bare rutile TiO2(110), ordered monolayer of the phosphonic acid C7H9O3P (R-PO(OH)2 → RPO3H* + H*, R = benzyl, H* on a surface anion) by BEEF-vdW on rev-vdW-DF2 geometries (remark: not checked against measurements; sensitive to the slab's thickness; a small difference, which magnifies errors; at one density or more, not every molecule is bonded to the surface; at one density or more, protons moved, so the layer isn't quite the equation's product) → reaction energy ΔEr per molecule inserted into the monolayer (from 3.49 to 5.23 molecules/nm², negative if downhill) 0.2 eV